{"formula": "Al4 Ga1 In1 N3 P3", "sg": "Cm", "case": "uniaxial [100] strain of -3%", "xc": "DFT (r2SCAN)", "longest center-to-vertex distance in the In coordination polyhedron [angstrom]": 2.511, "average strain perpendicular to the loading direction [%]": 0.831}
{"formula": "Al1 As4 Ga2 In1", "sg": "Pmm2", "case": "biaxial ε∥ = +0.8%, (100) plane", "xc": "hybrid DFT (HSE06)", "longest center-to-vertex distance in the In coordination polyhedron [angstrom]": 2.621, "lattice strain perpendicular to the (100) planes [%]": -0.442}
{"formula": "Ba2In2O5", "sg": "Ima2", "case": "+1.2% uniaxial strain along [100]", "xc": "DFT (r2SCAN)", "longest center-to-vertex distance in the In coordination polyhedron [angstrom]": 2.346, "average strain perpendicular to the loading direction [%]": -0.470}
{"formula": "Al2 In1 N3", "sg": "Imm2", "case": "biaxial ε∥ = -0.5%, (010) plane", "xc": "DFT (r2SCAN)", "longest center-to-vertex distance in the In coordination polyhedron [angstrom]": 2.168, "lattice strain perpendicular to the (010) planes [%]": 0.282}
{"formula": "ordered InTe0.5S0.5", "sg": "Pmn21", "xc": "DFT-PBEsol", "longest center-to-vertex distance in the In coordination polyhedron [angstrom]": 2.871}
{"formula": "As2 B3 In1 Sb2", "sg": "Amm2", "case": "biaxial ε∥ = -1.5%, (001) plane", "xc": "DFT (r2SCAN)", "longest center-to-vertex distance in the In coordination polyhedron [angstrom]": 2.648, "lattice strain perpendicular to the (001) planes [%]": 1.076}
{"formula": "Al2 In1 N4 Sc1", "sg": "P2/m", "case": "biaxial ε∥ = +1%, (001) plane", "xc": "DFT (r2SCAN)", "longest center-to-vertex distance in the In coordination polyhedron [angstrom]": 2.278, "lattice strain perpendicular to the (001) planes [%]": -0.347}
{"formula": "Hf3 In1 Ti1", "sg": "Imm2", "case": "uniaxial [100] strain of +1%", "xc": "DFT (r2SCAN)", "longest center-to-vertex distance in the In coordination polyhedron [angstrom]": 3.293, "average strain perpendicular to the loading direction [%]": -0.433}
{"formula": "Fe1 Ga1 In1 Mn1", "sg": "Pmmm", "case": "biaxial ε∥ = -2%, (010) plane", "xc": "DFT (r2SCAN)", "longest center-to-vertex distance in the In coordination polyhedron [angstrom]": 2.815, "lattice strain perpendicular to the (010) planes [%]": 1.525}
{"formula": "Al2 Ga1 In1 N4", "sg": "Amm2", "case": "biaxial ε∥ = -1.5%, (001) plane", "xc": "DFT (r2SCAN)", "longest center-to-vertex distance in the In coordination polyhedron [angstrom]": 2.107, "lattice strain perpendicular to the (001) planes [%]": 1.668}
{"formula": "InTaSe4", "sg": "P2/c", "case": "+1% uniaxial strain along [100]", "xc": "DFT (r2SCAN)", "longest center-to-vertex distance in the In coordination polyhedron [angstrom]": 2.844, "average strain perpendicular to the loading direction [%]": -0.287}
{"formula": "Au1 In1 Pd4", "sg": "C2/m", "case": "at 6 gigapascals", "xc": "DFT (r2SCAN)", "longest center-to-vertex distance in the In coordination polyhedron [angstrom]": 2.847, "volumetric strain [%]": -3.316}
{"formula": "ordered InP0.75Sb0.25", "sg": "Amm2", "case": "biaxial ε∥ = -0.75%, (100) plane", "xc": "DFT (r2SCAN)", "longest center-to-vertex distance in the In coordination polyhedron [angstrom]": 2.747, "lattice strain perpendicular to the (100) planes [%]": 0.553}
{"formula": "As1 In3 S3", "sg": "Cm", "case": "uniaxial [001] strain of +1.5%", "xc": "hybrid DFT (HSE06)", "longest center-to-vertex distance in the In coordination polyhedron [angstrom]": 2.636, "average strain perpendicular to the loading direction [%]": -0.282}
{"formula": "InVO4-V", "case": "biaxial ε∥ = +3%, (001) plane", "xc": "DFT (r2SCAN)", "longest center-to-vertex distance in the In coordination polyhedron [angstrom]": 2.407, "lattice strain perpendicular to the (001) planes [%]": -2.431}
{"formula": "InAl3P2SbAs", "sg": "Amm2", "case": "at 3 GPa", "xc": "DFT (r2SCAN)", "longest center-to-vertex distance in the In coordination polyhedron [angstrom]": 2.667, "volumetric strain [%]": -3.872}
{"formula": "Al1 As1 In1 P1", "sg": "Pmm2", "case": "biaxial ε∥ = -2.4%, (010) plane", "xc": "DFT (r2SCAN)", "longest center-to-vertex distance in the In coordination polyhedron [angstrom]": 2.576, "lattice strain perpendicular to the (010) planes [%]": 1.691}
{"formula": "In1 S4 Sb1", "sg": "P2/m", "case": "uniaxial [010] strain of -1%", "xc": "HSE06+D3", "longest center-to-vertex distance in the In coordination polyhedron [angstrom]": 2.646, "average strain perpendicular to the loading direction [%]": 0.253}
{"formula": "InAl4Sb5", "sg": "Imm2", "case": "+3% biaxial strain in the (001) plane", "xc": "DFT (r2SCAN)", "longest center-to-vertex distance in the In coordination polyhedron [angstrom]": 2.857, "lattice strain perpendicular to the (001) planes [%]": -2.965}
{"formula": "Cd1 Ga1 In1 Se2 Te2", "sg": "C2", "case": "uniaxial [001] strain of -2.4%", "xc": "DFT (r2SCAN)", "longest center-to-vertex distance in the In coordination polyhedron [angstrom]": 2.796, "average strain perpendicular to the loading direction [%]": 0.854}
{"formula": "Al3 As1 In1 N3", "sg": "Pm", "case": "at 16 gigapascals", "xc": "DFT (r2SCAN)", "longest center-to-vertex distance in the In coordination polyhedron [angstrom]": 2.448, "volumetric strain [%]": -9.057}
{"formula": "In2Ga2S5Se", "sg": "C2", "case": "-4.5% uniaxial strain along [100]", "xc": "hybrid DFT (HSE06)", "longest center-to-vertex distance in the In coordination polyhedron [angstrom]": 2.875, "average strain perpendicular to the loading direction [%]": 1.685}
{"formula": "ordered InP0.4As0.6", "sg": "Cm", "case": "at 6 gigapascals", "xc": "hybrid DFT (HSE06)", "longest center-to-vertex distance in the In coordination polyhedron [angstrom]": 2.574, "volumetric strain [%]": -7.712}
{"formula": "In2Si2O7", "sg": "C2/m", "case": "-0.8% uniaxial strain along [010]", "xc": "DFT (r2SCAN)", "longest center-to-vertex distance in the In coordination polyhedron [angstrom]": 2.253, "average strain perpendicular to the loading direction [%]": 0.253}